DFT results

When rhombohedral TeS2 (R-3m) is calculated with r2SCAN+rVV10, the bulk elastic modulus is 32 GPa. When orthorhombic Nb5Al (Cmmm) is calculated with r2SCAN, the bulk elastic modulus is 167 GPa.